- PdCuGa2 [P4/mmm], on the lattice of PdCuAl2: HSE06 (remark: doubtful) mean Fermi speed 12.71 10⁵ m/s
- ScHfCuZn [P4mm, no. 99]: r2SCAN (remark: doubtful) mean Fermi speed 2.332 10⁵ m/s
- NiCuAl2 [R3m, no. 160]: optB86b-vdW (remark: doubtful) mean Fermi speed 6.062 10⁵ m/s
- Cd2AgZn [Pm, no. 6]: r2SCAN (remark: doubtful) mean Fermi speed 11.59 10⁵ m/s